MgTe0.6875S0.3125/Zn0.3125Mg0.6875Se0.3125Te0.6875 on MgTe0.6875S0.3125(001) by HSE06 with spin–orbit coupling → conduction band offset ΔE_c (positive if lower in the first layer) -0.0873 eV, valence band offset ΔE_v (positive if lower in the second layer) -0.222 eV, calculated band gap of the first layer 2.74 eV, calculated band gap of the second layer 2.43 eV